ordered Sn0.125Si0.875 (space group #146), Sb at the Sn position, on 1 of 4 sublattice sites; GFN1-xTB (tight binding); calculated E_LUMO − E_HOMO: 0.000 eV
t-Se, Sb at a substitutional site, 11.1% Sb doping, +1.6% biaxial strain in the (0001) plane; LDA; calculated E_LUMO − E_HOMO: 0.000 eV
Ge3Si5 (space group Pm), Sb substituting for Ge (site 2 of 3), 1 in 12; PBEsol; calculated E_LUMO − E_HOMO: 0.000 eV
In4N2PAs (space group #121), neutral As antisite on the P site, cell size N_atoms = 32; PBEsol; calculated E_LUMO − E_HOMO: 0.000 eV
Mg2Zn5O7 (space group #160), Al at the Zn position (site 5 of 5), on 1 of 15 sublattice sites; vdW-DF-cx; calculated E_LUMO − E_HOMO: 0.000 eV
VFe2Al (space group #71), ε_biaxial = +2%, strain plane (110); WC; calculated E_LUMO − E_HOMO: 0.000 eV
GaAlSbBi (space group #160), Ge at the Sb position, on 1 of 7 sublattice sites; PBE; calculated E_LUMO − E_HOMO: 0.000 eV
ordered Sn0.2Ge0.8S0.2Te0.8 (space group #8), neutral vacancy on the Te sublattice (site 1 of 4), cell size N_atoms = 30; PBEsol; calculated E_LUMO − E_HOMO: 0.000 eV
CdAs2 (space group I4122), Al substituting for Cd, 1 in 8; PBEsol; calculated E_LUMO − E_HOMO: 0.000 eV
ordered CuIn0.5Ga0.5O2 (space group #51), Hg at the Ga position, on 1 of 4 sublattice sites; r2SCAN0; calculated E_LUMO − E_HOMO: 0.000 eV; net spin magnetic moment per cell: 1 μ_B; highest spin magnetic moment among all atomic sites: 0.205 μ_B
SnSi5C6 (space group #157), neutral vacancy on the C sublattice (site 3 of 3), cell size N_atoms = 36; PBEsol; calculated E_LUMO − E_HOMO: 0.000 eV
marcasite-type RuSb2 (space group Pnnm), neutral Ru-on-Sb antisite, 24-atom cell; PBEsol (remark: doubtful: the moment doesn't fit the electron count, so bands are partly filled on this k-mesh); calculated E_LUMO − E_HOMO: 0.000 eV